First-principles data

[PBE] 4H-carborundum, point defect P_C (site 2 of 2), substituted fraction x = 1/16: calculated widest gap near the Fermi level = 1.016 eV, calculated gap between filled and empty levels = 0.000 eV [measured: undoped SiC (4H, P63mc): band gap = 3.26 eV (300 K)]
[mBJ] monoclinic hafnium dioxide (space group #14), neutral point defect V_O (4-fold site), supercell of 24 atoms (remark: doubtful): calculated widest gap near the Fermi level = 2.842 eV [measured: undoped HfO2 (monoclinic, P21/c): band gap = 5.7 eV]
[HSE06@PBE] ordered GaTe0.25Se0.75 (space group #156), point defect S_Se (site 2 of 3), substituted fraction x = 1/12 (remark: doubtful): calculated widest gap near the Fermi level = 1.271 eV
[r2SCAN+D3(BJ)] ordered Sb2Se1.5Te1.5 (space group #1), neutral point defect Te_Se (site 2 of 3), supercell of 30 atoms: calculated widest gap near the Fermi level = 0.244 eV, calculated gap between filled and empty levels = 0.244 eV [measured: undoped Sb2Se1.5Te1.5 (alloy): optical gap = 0.09 eV (optical properties)]